crystal; space group; case; functional; remark; result
LiCa4GaAs4; Cm; +0.8% uniaxial strain along [001]; DFT-PBE; -; lowest Γ-point phonon frequency excluding acoustic modes (imaginary reported as negative) 78.44 cm^-1
NbWSi; P-62m; -; MS2; -; density of electronic states g(E) within roughly 0.2 eV on either side of the Fermi level 0.363 states/eV per atom
Sn2OF2; C2/m; +0.5% biaxial strain in the (001) plane; HSE06@PBE; -; theoretical minimum direct band gap 3.403 eV
MoMn; Cmmm; -; PW91; -; net spin moment 0.66 μ_B/atom
TaWNbP3; Cm; -; DFT (r2SCAN); -; "ρ 9.919 g cm⁻³; ⟨d_NN⟩ 2.490 Å; length of lattice vector a 8.677 Å; unit-cell edge length b 3.294 Å; cell length c 6.582 Å; lattice parameter β (conventional cell) 101.5 deg"
ordered Sc0.5In0.5N; P4/mmm; -; SevenNet-l3i5+D3(BJ) (machine-learned potential); without LO-TO splitting; maximum zone-center phonon frequency (no LO-TO splitting) 488 cm^-1
CoFe; P-6m2; -; DFT-PBE; doubtful: a missing or small moment may come from starting with too little spin, or none; "density of electronic states g(E) within roughly 0.2 eV on either side of the Fermi level 1.859 states/eV per atom; average Fermi velocity 2.439 10⁵ m/s; direction-averaged ω_p 5.975 eV; in-plane Drude plasma frequency 6.080 eV; Drude plasma frequency for light polarized along c 5.759 eV; directionally averaged resistivity–mean free path product 4.212 10⁻¹⁶ Ω m²"
InGa2P3; P3m1; +1.5% biaxial strain in the (0001) plane; PBEsol+D3(BJ); -; cell volume per atom 22.0 A^3/atom
Ti3VO8; Cm; +1% biaxial strain in the (001) plane; PET-OMat-S (machine-learned potential); -; "strain-induced change in total energy 2.192 meV/atom; average in-plane stress (tensile positive) 2.689 GPa"
Cr3GeN; R-3m; -; DFT-PBE; -; formation enthalpy -0.23 eV atom⁻¹
NbZr2CN2; P3m1; -; DFT-PBE; -; "ρ 7.330 g cm⁻³; ⟨d_NN⟩ 2.262 Å; length of lattice vector a 3.235 Å; cell length c 7.883 Å; ⟨d_NN⟩ (Nb site, 6-fold coordination) 2.258 Å"
ordered CaTe0.5Se0.5; P4/nmm; -; MACE-MPA-0 (machine-learned potential); -; cell volume per atom 29.7 A^3/atom
La2YTi3O9; P-3m1; at 8 GPa; SCAN; -; density of electronic states g(E) within roughly 0.4 eV on either side of the Fermi level 0.385 states/eV per atom
Sc3In2N5; R-3m; -3% biaxial strain in the (0001) plane; DFT-PBEsol; -; strain along the (0001) plane normal 1.673 %
CrMn2AlN; P4/mmm; on the lattice of CrMn2GaN; DFT-PBE; -; "density of electronic states g(E) within roughly 0.2 eV on either side of the Fermi level 0.872 states/eV per atom; spin polarization ratio near the Fermi energy -7.03 %; max. atomic spin moment m_s 1.709 μB"
NaAgCl2; P4/mmm; -; DFT (LDA); -; "orientationally averaged electronic relative permittivity ε_r,∞ 4.126; static refractive index n(0) averaged over directions 2.031; birefringence (n_e − n_o) 0.005"